Calculated properties

Task: estimate the r2SCAN ΔSCF result for an O atom (neighbours Ga at 1.84 Å (which has 4 O), Zn at 1.98 Å (4 O), Zn at 2.05 Å (3 O), Zn at 2.08 Å (4 O); 2.99 Å from the defect) at an O vacancy holding two H (charge 0; as two H on metals; the missing O was bonded to 1 In, 1 Ga and 2 Zn; nearest metals Zn at 2.0 Å, Zn at 2.0 Å, Ga at 2.5 Å, In at 2.8 Å and Zn at 3.1 Å) in amorphous In-Ga-Zn oxide (In:Ga:Zn = 2:1:2) (remark: not checked against measurements; a learned potential made the glass; includes a lasting rearrangement of the glass).
Answer: ΔE_B(O 1s) with respect to the pristine-film O average 0.74 eV